[r2SCAN] Ge solute at the Σ5(210)[001] STGB in bcc Mo, solute at the Mo site with the most free volume, 1 atom per 0.89 nm² (remark: this method missed its lab check): ΔE_seg (bulk Mo substitutional reference, negative = exothermic segregation) = 0.01 eV